Cu$_3$Ga$_2$Sr (Cmcm) was studied in r²SCAN (remark: metallic, and in good metals electrons carry most of the heat), where its ratio of bulk modulus to shear modulus equals 2.21, its speed of longitudinal sound waves equals 4.33 km/s, its transverse sound velocity equals 2.30 km/s, its average acoustic velocity equals 2.57 km/s, its Debye temperature equals 294 K and its minimum lattice thermal conductivity equals 0.74 W/mK.

Ca3RhO6 (R-3) was studied in r²SCAN, where its ratio of bulk modulus to shear modulus equals 2.48, its speed of longitudinal sound waves equals 6.70 km/s, its transverse sound velocity equals 3.43 km/s, its average acoustic velocity equals 3.85 km/s, its Debye temperature equals 479 K and its minimum lattice thermal conductivity equals 1.3 W/mK.

Within r²SCAN, Ga$_2$PtRhSr (P4/nmm) (remark: metallic, and in good metals electrons carry most of the heat) is found to have a ratio of bulk modulus to shear modulus of 3.08, a speed of longitudinal sound waves of 4.11 km/s, a transverse sound velocity of 1.96 km/s, an average acoustic velocity of 2.20 km/s, a Debye temperature of 244 K and a minimum lattice thermal conductivity of 0.62 W/mK.

In$_2$Te$_6$Zn$_3$ (R3) was studied in r2SCAN+rVV10, where its ratio of bulk modulus to shear modulus equals 1.92, its speed of longitudinal sound waves equals 3.32 km/s, its transverse sound velocity equals 1.84 km/s, its average acoustic velocity equals 2.05 km/s, its Debye temperature equals 193 K and its minimum lattice thermal conductivity equals 0.39 W/mK.

Within r²SCAN, Al$_2$Au$_2$Ba$_3$ (Immm) (remark: metallic, and in good metals electrons carry most of the heat) is found to have a ratio of bulk modulus to shear modulus of 3.85, a speed of longitudinal sound waves of 2.76 km/s, a transverse sound velocity of 1.21 km/s, an average acoustic velocity of 1.37 km/s, a Debye temperature of 128 K and a minimum lattice thermal conductivity of 0.28 W/mK.

FeK$_2$Li$_3$O$_4$ (P2$_1$/c) was studied in r2SCAN+U, where its ratio of bulk modulus to shear modulus equals 1.69, its speed of longitudinal sound waves equals 6.19 km/s, its transverse sound velocity equals 3.56 km/s, its average acoustic velocity equals 3.96 km/s, its Debye temperature equals 509 K and its minimum lattice thermal conductivity equals 1.4 W/mK.

Within r²SCAN, As$_2$SSc$_6$ (C2/m) (remark: metallic, and in good metals electrons carry most of the heat) is found to have a ratio of bulk modulus to shear modulus of 1.59, a speed of longitudinal sound waves of 6.09 km/s, a transverse sound velocity of 3.56 km/s, an average acoustic velocity of 3.95 km/s, a Debye temperature of 431 K and a minimum lattice thermal conductivity of 0.99 W/mK.

FeIr$_3$ (Imm2) was studied in r²SCAN (remark: metallic, and in good metals electrons carry most of the heat), where its ratio of bulk modulus to shear modulus equals 2.00, its speed of longitudinal sound waves equals 5.23 km/s, its transverse sound velocity equals 2.86 km/s, its average acoustic velocity equals 3.19 km/s, its Debye temperature equals 396 K and its minimum lattice thermal conductivity equals 1.1 W/mK.

BaIr4In2Sn4 (I-42m) was studied in r²SCAN, where its ratio of bulk modulus to shear modulus equals 1.70, its speed of longitudinal sound waves equals 4.46 km/s, its transverse sound velocity equals 2.56 km/s, its average acoustic velocity equals 2.84 km/s, its Debye temperature equals 301 K and its minimum lattice thermal conductivity equals 0.67 W/mK.

Fe$_3$Ir$_2$Ni (Cmmm) was studied in r²SCAN (remark: metallic, and in good metals electrons carry most of the heat), where its ratio of bulk modulus to shear modulus equals 2.09, its speed of longitudinal sound waves equals 5.28 km/s, its transverse sound velocity equals 2.85 km/s, its average acoustic velocity equals 3.18 km/s, its Debye temperature equals 407 K and its minimum lattice thermal conductivity equals 1.1 W/mK.

Within r²SCAN, Ta2Ru5AlB2 (P4/mbm) (remark: metallic, and in good metals electrons carry most of the heat) is found to have a ratio of bulk modulus to shear modulus of 1.78, a speed of longitudinal sound waves of 6.47 km/s, a transverse sound velocity of 3.67 km/s, an average acoustic velocity of 4.08 km/s, a Debye temperature of 520 K and a minimum lattice thermal conductivity of 1.4 W/mK.

Ba$_3$O$_9$Sn$_2$V (C2/m) was studied in r2SCAN+U, where its ratio of bulk modulus to shear modulus equals 1.55, its speed of longitudinal sound waves equals 6.57 km/s, its transverse sound velocity equals 3.87 km/s, its average acoustic velocity equals 4.29 km/s, its Debye temperature equals 536 K and its minimum lattice thermal conductivity equals 1.4 W/mK.

Within r²SCAN, AuPd$_3$Zr$_4$ (Pm) (remark: metallic, and in good metals electrons carry most of the heat) is found to have a ratio of bulk modulus to shear modulus of 4.47, a speed of longitudinal sound waves of 4.44 km/s, a transverse sound velocity of 1.84 km/s, an average acoustic velocity of 2.09 km/s, a Debye temperature of 231 K and a minimum lattice thermal conductivity of 0.63 W/mK.

Within r²SCAN, PtSc$_2$Si$_2$ (P4/mbm) (remark: metallic, and in good metals electrons carry most of the heat) is found to have a ratio of bulk modulus to shear modulus of 1.57, a speed of longitudinal sound waves of 6.21 km/s, a transverse sound velocity of 3.64 km/s, an average acoustic velocity of 4.04 km/s, a Debye temperature of 470 K and a minimum lattice thermal conductivity of 1.1 W/mK.

Within r²SCAN, Ir$_4$Ni (R$\bar{3}$m) (remark: metallic, and in good metals electrons carry most of the heat) is found to have a ratio of bulk modulus to shear modulus of 1.67, a speed of longitudinal sound waves of 5.46 km/s, a transverse sound velocity of 3.15 km/s, an average acoustic velocity of 3.50 km/s, a Debye temperature of 436 K and a minimum lattice thermal conductivity of 1.1 W/mK.

CCuTi$_3$ (Cmcm) was studied in r²SCAN (remark: metallic, and in good metals electrons carry most of the heat), where its ratio of bulk modulus to shear modulus equals 1.91, its speed of longitudinal sound waves equals 7.11 km/s, its transverse sound velocity equals 3.95 km/s, its average acoustic velocity equals 4.40 km/s, its Debye temperature equals 550 K and its minimum lattice thermal conductivity equals 1.5 W/mK.

Ge$_2$Sr$_3$Zn$_4$ (C2/m) was studied in r²SCAN (remark: metallic, and in good metals electrons carry most of the heat), where its ratio of bulk modulus to shear modulus equals 1.50, its speed of longitudinal sound waves equals 4.16 km/s, its transverse sound velocity equals 2.47 km/s, its average acoustic velocity equals 2.74 km/s, its Debye temperature equals 280 K and its minimum lattice thermal conductivity equals 0.60 W/mK.

Sc2Hf3Fe2 (C2/m) was studied in r²SCAN (remark: metallic, and in good metals electrons carry most of the heat), where its ratio of bulk modulus to shear modulus equals 2.23, its speed of longitudinal sound waves equals 4.09 km/s, its transverse sound velocity equals 2.16 km/s, its average acoustic velocity equals 2.42 km/s, its Debye temperature equals 269 K and its minimum lattice thermal conductivity equals 0.65 W/mK.

Zr4Co7Ge6 (Im-3m) was studied in r²SCAN (remark: metallic, and in good metals electrons carry most of the heat), where its ratio of bulk modulus to shear modulus equals 1.54, its speed of longitudinal sound waves equals 6.06 km/s, its transverse sound velocity equals 3.57 km/s, its average acoustic velocity equals 3.96 km/s, its Debye temperature equals 486 K and its minimum lattice thermal conductivity equals 1.3 W/mK.

Within r²SCAN, Ba$_2$Ge$_6$Pd (P$\bar{3}$m1) (remark: metallic, and in good metals electrons carry most of the heat) is found to have a ratio of bulk modulus to shear modulus of 1.69, a speed of longitudinal sound waves of 3.31 km/s, a transverse sound velocity of 1.90 km/s, an average acoustic velocity of 2.11 km/s, a Debye temperature of 217 K and a minimum lattice thermal conductivity of 0.47 W/mK.

CuGaZr (P6$_3$/mmc) was studied in r²SCAN (remark: metallic, and in good metals electrons carry most of the heat), where its ratio of bulk modulus to shear modulus equals 1.79, its speed of longitudinal sound waves equals 5.51 km/s, its transverse sound velocity equals 3.12 km/s, its average acoustic velocity equals 3.47 km/s, its Debye temperature equals 406 K and its minimum lattice thermal conductivity equals 1.0 W/mK.

Y2AuIn (Amm2) was studied in r²SCAN (remark: metallic, and in good metals electrons carry most of the heat), where its ratio of bulk modulus to shear modulus equals 2.17, its speed of longitudinal sound waves equals 3.90 km/s, its transverse sound velocity equals 2.08 km/s, its average acoustic velocity equals 2.32 km/s, its Debye temperature equals 234 K and its minimum lattice thermal conductivity equals 0.51 W/mK.

Within r2SCAN+U, Cs$_2$MnO$_7$P$_2$ (Pnma) is found to have a ratio of bulk modulus to shear modulus of 2.23, a speed of longitudinal sound waves of 3.78 km/s, a transverse sound velocity of 2.00 km/s, an average acoustic velocity of 2.24 km/s, a Debye temperature of 253 K and a minimum lattice thermal conductivity of 0.63 W/mK.

Ti2Pd2Zn3 (C2/m) was studied in r²SCAN (remark: metallic, and in good metals electrons carry most of the heat), where its ratio of bulk modulus to shear modulus equals 2.38, its speed of longitudinal sound waves equals 5.01 km/s, its transverse sound velocity equals 2.60 km/s, its average acoustic velocity equals 2.91 km/s, its Debye temperature equals 350 K and its minimum lattice thermal conductivity equals 0.93 W/mK.

LaY2SnN (P4/mmm) was studied in r²SCAN (remark: metallic, and in good metals electrons carry most of the heat), where its ratio of bulk modulus to shear modulus equals 1.69, its speed of longitudinal sound waves equals 4.94 km/s, its transverse sound velocity equals 2.84 km/s, its average acoustic velocity equals 3.15 km/s, its Debye temperature equals 327 K and its minimum lattice thermal conductivity equals 0.72 W/mK.

IrMo$_3$V$_4$ (P4/mmm) was studied in r²SCAN (remark: metallic, and in good metals electrons carry most of the heat), where its ratio of bulk modulus to shear modulus equals 2.39, its speed of longitudinal sound waves equals 6.28 km/s, its transverse sound velocity equals 3.26 km/s, its average acoustic velocity equals 3.65 km/s, its Debye temperature equals 449 K and its minimum lattice thermal conductivity equals 1.2 W/mK.

Within r²SCAN, Ag$_2$Au$_4$La$_3$ (C2/m) (remark: metallic, and in good metals electrons carry most of the heat) is found to have a ratio of bulk modulus to shear modulus of 4.82, a speed of longitudinal sound waves of 2.97 km/s, a transverse sound velocity of 1.20 km/s, an average acoustic velocity of 1.36 km/s, a Debye temperature of 139 K and a minimum lattice thermal conductivity of 0.36 W/mK.

As$_3$Mo$_2$ (C2/m) was studied in r²SCAN (remark: metallic, and in good metals electrons carry most of the heat), where its ratio of bulk modulus to shear modulus equals 1.64, its speed of longitudinal sound waves equals 5.33 km/s, its transverse sound velocity equals 3.09 km/s, its average acoustic velocity equals 3.43 km/s, its Debye temperature equals 394 K and its minimum lattice thermal conductivity equals 0.95 W/mK.

BPd$_6$Y$_2$ (R$\bar{3}$m) was studied in r²SCAN (remark: metallic, and in good metals electrons carry most of the heat), where its ratio of bulk modulus to shear modulus equals 3.61, its speed of longitudinal sound waves equals 4.61 km/s, its transverse sound velocity equals 2.08 km/s, its average acoustic velocity equals 2.34 km/s, its Debye temperature equals 276 K and its minimum lattice thermal conductivity equals 0.76 W/mK.

Within r2SCAN+rVV10, Y2SnSe4 (C2/m) is found to have a ratio of bulk modulus to shear modulus of 2.04, a speed of longitudinal sound waves of 3.91 km/s, a transverse sound velocity of 2.13 km/s, an average acoustic velocity of 2.38 km/s, a Debye temperature of 230 K and a minimum lattice thermal conductivity of 0.48 W/mK.

Ti3NiPt2Ga2Al (Amm2) was studied in r²SCAN (remark: metallic, and in good metals electrons carry most of the heat), where its ratio of bulk modulus to shear modulus equals 2.25, its speed of longitudinal sound waves equals 5.36 km/s, its transverse sound velocity equals 2.83 km/s, its average acoustic velocity equals 3.16 km/s, its Debye temperature equals 383 K and its minimum lattice thermal conductivity equals 1.0 W/mK.

ReO3-type F$_3$Fe (Pm$\bar{3}$m) was studied in r2SCAN+U, where its ratio of bulk modulus to shear modulus equals 2.19, its speed of longitudinal sound waves equals 7.51 km/s, its transverse sound velocity equals 4.00 km/s, its average acoustic velocity equals 4.47 km/s, its Debye temperature equals 548 K and its minimum lattice thermal conductivity equals 1.5 W/mK.